First-principles data

- cubic VN(100) covered by cubic TiTc(100): r²SCAN+rVV10 work of separation 3.09 J/m^2, shortest interatomic distance across the interface 2.11 Å, contact potential across the interface 0.45 eV
- orthorhombic Si2N2O(110)/cubic C(100) junction: r²SCAN+rVV10 with HSE06 band edges band offset VBM(Si2N2O) − VBM(C) -1.60 eV, band offset CBM(Si2N2O) − CBM(C) -0.25 eV